[r²SCAN+U] CuCoP2O7 (P1): calculated density = 4.08 g/cc
[PBEsol+U+V] sodium orthotantalate (P2/c), element: Ta: mean U_LR = 3.18 eV, linear-response inter-site V averaged over the ligands = 0.84 eV, d-orbital contribution to the valence band maximum from PBEsol+U+V = 0.0 %
[PBE] manganese(III) chloride (Fddd): calculated direct band gap = 1.06 eV
[r2SCAN] Li₂MoFeAs₂ (P4̄m2): atomic volume = 16 Å³ per atom
[PBE] Na2(OH)I (C2/m): bulk modulus B = 8 GPa
[r2SCAN] NaLi₅O₃ (Amm2): atomic volume = 9 Å³ per atom
[DD-r²SCANH with spin-orbit coupling] CsAuS (Cmcm): calculated band gap = 3.5 eV
[r²SCAN+rVV10] NiAs-type chromium(II) sulfide: maximum local magnetic moment = 3.32 Bohr magnetons, magnetization = 0.00 T, magnitude of the spin polarization at the Fermi level = 0.0 %, energy of the lowest non-ferromagnetic order relative to the ferromagnetic state = -97 meV per magnetic atom [experiment: CrS (C2/c): ordered moment = 3.4 μB (for Cr, 77 K)]